GePb2SiC3Sn in No. 1 by HSEsol -> CBM effective mass 0.14 m0